Simulation summary

[LAK] trigonal Sn3S4Se2 (#156): computed smallest direct gap = 1.758 eV